Computed values

According to r2SCAN, tetragonal LiCuAg2ZrSe4 in P-42m, #111 (remark: doubtful: the cell and its end members may not have kept one structure) has an alloy formation enthalpy from the P-43m parent compounds LiAg3ZrSe4 and LiCu3ZrSe4 of -13.23 meV per atom.